DFT results

With r²SCAN+D3(BJ), we obtain for the (010) Cu$_2$GeO$_3$ surface (space group Cc) (15.9 Å film) (remark: doubtful: the cells may differ in a second way, such as a distortion that only some of them made, so their differences needn't come from the stated change) a calculated E$_{gap}$ of 0.15 eV. Calculations on an antimony-for-tellurium substitution (next to 1 Cd and 5 Pb) in Pb$_5$CdSe$_3$Te$_3$ (space group P1) (1 in 6) with DFT-LDA (remark: doubtful: it includes the strain energy of another functional's geometry) yield an energy of substitution of 1.26 eV.